Computed values

one extra Cu atom in 7% F fluorosilicate glass (SiOF), defect charge 0, energetically preferred site of each cell, arithmetic mean over cells; r2SCAN meta-GGA (remark: not checked against measurements; the glass is a bond-switching model); solution energy referenced to bulk Cu: 3.60 eV; solution energy relative to an isolated Cu atom: -0.29 eV